NbAlN2 [P3m1] was studied in MS-PBEl, where its density of states within about 0.2 eV of the Fermi energy equals 0.448 states/eV per atom and its ⟨vF⟩ equals 3.113 10⁵ m/s.